{"compound": "Ru3Sb", "space_group": "No. 194", "method": "HSE06", "near-Fermi-level density of states (DOS, window half-width ≈ 0.2 eV) [states/eV per atom]": 1.012}